Computed values

Calculations on AsBaO6Ta (space group P312) with r²SCAN yield an electron density of states mass of 0.78 m_e, an effective density of conduction states at 300 K of 1.7e+19 per cm³, a distance to the next conduction band of 2.29 eV, a hole mass of 2.2 m_e, a hole density of states mass of 2.0 m_e and an effective density of valence states at 300 K of 7.1e+19 per cm³.
Calculations on Ca2ScPt7Ge3 (space group I-4m2) with r²SCAN yield a states at the Fermi level per eV per atom of its element (Ca 3d) of 0.18, a states at the Fermi level per eV per atom of its element (Sc 3d) of 0.20, a states at the Fermi level per eV per atom of its element (Pt 5d) of 0.17, a states at the Fermi level per eV per atom of its element (Ge 4s) of 0.049 and a states at the Fermi level per eV per atom of its element (Ge 4p) of 0.43.
Calculations on AlCoTa (space group Cmcm) with r²SCAN yield a net moment of 0.00 μB per atom.
Calculations on K3Ag2FeF9 (space group C2/m) with HSE06 yield a computed least direct gap of 0.71 eV.